TiAl in Pmma | r2SCAN | largest atomic moment: 0.59 μB | magnetisation: 0.00 T | size of the spin polarisation at Fermi level: 0.00 % | lead of parallel spins over the best other order: -22 meV per magnetic atom